Simulation summary

## Rb$_2$Sb$_4$S$_7$ (P2$_1$/c, #14), point defect $\mathrm{V_{S}}^{0}$
r2SCAN meta-GGA results
vacancy-induced change in total magnetic moment: 0.00 Bohr magnetons

## Al$_2$CS (I$\bar{4}$2d, #122), point defect $\mathrm{Ca_{Al}}$
the study of a defect (r2SCAN, along one configuration coordinate) results
FWHM of the defect emission band at 300 K: 0.37 eV
Huang–Rhys parameter S of the defect center: 6.9

## Sr$_4$In$_6$O$_{13}$ (Iba2, #45)
HSE06 with spin-orbit coupling where it matters, at 300 K results
conduction-band DOS effective mass from HSE06: 0.34 m_0

## MgSb2O4 (P42/mbc)
DD-r2SCANH with spin-orbit coupling results
calculated electronic band gap: 4.24 eV

## KTiTaO$_5$ (Pnma, #62), (0 0 1) facet
r2SCAN meta-GGA results
surface energy: 0.35 J/m^2

## BaAg$_2$SnS$_4$ (I$\bar{4}$2m, #121)
the study of doping limits (r2SCAN, against HSE06's band edges) results
E$_{CBM}$ − E$_{pin}$ for n-type doping: 0.52 eV

## Y12Co5Bi (Immm), neutral Y vacancy, Y-rich
r2SCAN meta-GGA results
defect formation energy: 2.24 eV

## Cu$_2$HgSiTe$_2$S$_2$ (C2, #5), point defect $\mathrm{Ni_{i}}$
the study of a defect (r2SCAN, against HSE06's band edges) results
mid-gap defect formation energy in the most favourable chemical-potential limit: 1.70 eV
energy to form the interstitial from its elemental reservoir at a mid-gap Fermi level: 1.03 eV